First-principles data

We ran HSE06 on an erbium substitutional on aluminum in ordered In₀.₂₅Al₀.₇₅P in P4̄3m (alloy with ordered site occupancies) and found that its stable dopant charge state q (the only one) is 0.00 e.